crystal  symmetry  system  functional  result
GaAl6P2As5  Imm2  -  PET-OMAD-S (machine-learned potential)  E_form -0.44 eV atom⁻¹
Ag3CuS2  I41/a  biaxial ε∥ = +0.8%, (001) plane  DD-r2SCANH  threshold energy for strong absorption (10 per micrometer) 2.615 eV; power reflection coefficient at 589 nm 28.91 %; RI at 589 nm 3.320; RI at 193 nm 1.953; extinction coefficient κ (λ = 193 nm) 1.724